Calculated properties

[r2SCAN+rVV10] model native oxide of Mo: a-MoO3, 4.1 OH nm⁻², reaction O-[C6H11]* + Hf(NMe2)4 → O-Hf(NMe2)3* + [C6H11]NMe2 (Hf(NMe2)4 = tetrakis(dimethylamido)hafnium) at a full inhibitor layer of 3-hexyne (bound by hexyne + H* → C6H11*; 2.7 per nm²), less one molecule per cell,, slab cell with a surface area of 1.46 nm² (remark: not checked against measurements; from a constrained structure, not a true saddle; its electronic state is in doubt; one patch of a glass that a learned potential made): saddle-point energy relative to the isolated reactants = -0.10 eV, activation energy from the adsorbed state = 0.99 eV
[rev-vdW-DF2//r2SCAN+rVV10] clean Cu(111), reaction Ru(chd)(CO)3 → Ru(chd)(CO)2* + CO* (Ru(chd)(CO)3 = tricarbonyl(1,3-cyclohexadiene)ruthenium) at a full inhibitor layer of pyridine (bound by pyridine → C5H4N* + ½ H2; 4.7 per nm²), less one molecule per cell,, slab cell with a surface area of 1.48 nm² (remark: not checked against measurements; an unconfirmed saddle; the inhibitors move aside, over an unknown barrier): saddle-point energy relative to the isolated reactants = 1.30 eV, activation energy from the adsorbed state = 1.87 eV, transition-state destabilization by the inhibitor (positive if raised), inhibited minus uninhibited surface at their respective best sites = 1.73 eV
[rev-vdW-DF2//r2SCAN+rVV10] clean W(110), reaction SiH2I2 → SiH2I* + I* at a full inhibitor layer of butanethiol (bound by BuSH → C4H9S* + ½ H2; 6.1 per nm²), less one molecule per cell,, slab cell with a surface area of 1.48 nm² (remark: not checked against measurements; the inhibitors move aside, over an unknown barrier; the reference layer relaxed to a lower form; the top may be a constrained point on the way into the layer): saddle-point energy relative to the isolated reactants = -0.06 eV
[optB88-vdW//r2SCAN+rVV10] a-SiO2 slab with 4.1 surface OH per nm², reaction Ru(tmm)(CO)3 → Ru(tmm)(CO)2* + CO (Ru(tmm)(CO)3 = tricarbonyl(trimethylenemethane)ruthenium) at a full inhibitor layer of phenylphosphonic acid (bound by PhPO3H2 + OH* → PC6H6O3* + H2O; 3.4 per nm²), slab cell with a surface area of 1.45 nm² (remark: not checked against measurements; from a constrained structure, not a true saddle; one patch of a glass that a learned potential made; the slab has a lower form): saddle-point energy relative to the isolated reactants = 5.64 eV, activation energy from the adsorbed state = 6.38 eV, transition-state destabilization by the inhibitor (positive if raised), inhibited minus uninhibited surface at their respective best sites = 4.93 eV
[rev-vdW-DF2//r2SCAN+rVV10] bare TiN(100) slab, reaction MoO2(acac)2 → C10H13MoO6* + H* (by C-H scission, with the H going to the surface's N; MoO2(acac)2 = bis(acetylacetonato)dioxomolybdenum), slab cell with a surface area of 1.78 nm² (remark: r2SCAN+rVV10 missed its lab check on barriers; crowded by its periodic images): saddle-point energy relative to the isolated reactants = -3.54 eV
[r2SCAN+rVV10] Ru(0001) with a (2×2) overlayer of 0.25 ML O in hcp hollow sites, reaction HfCl4 → HfCl3* + Cl* at a full inhibitor layer of butanethiol (bound by BuSH → C4H9S* + ½ H2; 5.7 per nm²), slab cell with a surface area of 1.76 nm² (remark: not checked against measurements; the inhibitors move aside, over an unknown barrier; the top may be a constrained point on the way into the layer): saddle-point energy relative to the isolated reactants = 1.67 eV, activation energy from the adsorbed state = 2.02 eV, transition-state destabilization by the inhibitor (positive if raised), inhibited minus uninhibited surface at their respective best sites = 3.97 eV
[rev-vdW-DF2//r2SCAN+rVV10] wurtzite-structure (B4) CoO(0001) with 5.7 bridging OH per nm², standing in for the native oxide of cobalt, reaction Ru(tmm)(CO)3 → Ru(tmm)(CO)2* + CO (Ru(tmm)(CO)3 = tricarbonyl(trimethylenemethane)ruthenium) at a full inhibitor layer of butanethiol (bound by BuSH + OH* → C4H9S* + H2O; 5.7 per nm²), slab cell with a surface area of 1.40 nm² (remark: not checked against measurements; a structure isn't fully relaxed; from a constrained structure, not a true saddle; this method nearly closes the oxide's gap): saddle-point energy relative to the isolated reactants = 7.20 eV, activation energy from the adsorbed state = 7.52 eV, transition-state destabilization by the inhibitor (positive if raised), inhibited minus uninhibited surface at their respective best sites = 6.29 eV
[r2SCAN+rVV10] hydroxylated h-La2O3(0001) with 10.0 OH nm⁻², reaction MoCl5 → MoCl4* + Cl* at a full inhibitor layer of aniline (bound by aniline + OH* → C6H6N* + H2O; 3.3 per nm²), slab cell with a surface area of 1.20 nm² (remark: not checked against measurements; a higher saddle may lie on the way; an unconfirmed saddle; other bonds change too; the inhibitors move aside, over an unknown barrier; the slab has a lower form; the surface has many forms, and lower ones may exist): saddle-point energy relative to the isolated reactants = -0.44 eV, transition-state destabilization by the inhibitor (positive if raised), inhibited minus uninhibited surface at their respective best sites = 3.75 eV
[rev-vdW-DF2//r2SCAN+rVV10] model Ru native oxide: disordered RuO2 overlayer on Ru(0001), 3.8 OH per nm², reaction O-H* + Hf(NMe2)4 → O-Hf(NMe2)3* + HNMe2 (Hf(NMe2)4 = tetrakis(dimethylamido)hafnium) at a full inhibitor layer of pyridine (bound by pyridine → pyridine*; 1.9 per nm²), slab cell with a surface area of 1.57 nm² (remark: not checked against measurements; its electronic state is in doubt; one patch of a glass that a learned potential made; the reference layer relaxed to a lower form): saddle-point energy relative to the isolated reactants = -1.19 eV, transition-state destabilization by the inhibitor (positive if raised), inhibited minus uninhibited surface at their respective best sites = 1.60 eV, reaction energy to the adsorbed products, relative to the separated reactants = -1.89 eV, reaction energy to the fully separated products, referenced to the separated reactants = -2.20 eV
[r2SCAN+rVV10] a-HfO2 slab with 6.7 surface OH per nm², reaction [C6H5N]H* + ZrCp(NMe2)3 → [C6H5N]Zr(C5H5)(NMe2)2* + HNMe2 (ZrCp(NMe2)3 = (cyclopentadienyl)tris(dimethylamido)zirconium) at a full inhibitor layer of aniline (bound by aniline + OH* → C6H6N* + H2O; 4.2 per nm²), slab cell with a surface area of 1.19 nm² (remark: not checked against measurements; from a constrained structure, not a true saddle; one patch of a glass that a learned potential made): saddle-point energy relative to the isolated reactants = 2.69 eV, activation energy from the adsorbed state = 3.43 eV
[HSE06-D3(BJ)//r2SCAN+rVV10] a-Si3N4 with 4.3 NH2/nm² and 4.3 NH/nm², reaction Ru(tmm)(CO)3 → Ru(tmm)(CO)2* + CO (Ru(tmm)(CO)3 = tricarbonyl(trimethylenemethane)ruthenium) at a full inhibitor layer of 1,2-ethanedithiol (bound by ethanedithiol + NH2* → C2H5S2* + NH3; 3.4 per nm²), less one molecule per cell,, slab cell with a surface area of 1.16 nm² (remark: not checked against measurements; an unconfirmed saddle; its edge-sharing tetrahedra may be unusually reactive; one patch of a glass that a learned potential made; the reference layer relaxed to a lower form; the slab has a lower form): saddle-point energy relative to the isolated reactants = 1.35 eV, transition-state destabilization by the inhibitor (positive if raised), inhibited minus uninhibited surface at their respective best sites = 0.50 eV
[optB88-vdW//r2SCAN+rVV10] pristine NiSi(010) in the Pnma setting, where b is the smallest lattice parameter, reaction Hf(NMe2)4 → C8H23HfN4* + H* (by C-H scission; Hf(NMe2)4 = tetrakis(dimethylamido)hafnium) at a full inhibitor layer of butanethiol (bound by BuSH → C4H9S* + H*; 4.4 per nm²), slab cell with a surface area of 1.13 nm² (remark: not checked against measurements; the slab has a lower form): saddle-point energy relative to the isolated reactants = 1.61 eV, transition-state destabilization by the inhibitor (positive if raised), inhibited minus uninhibited surface at their respective best sites = 3.18 eV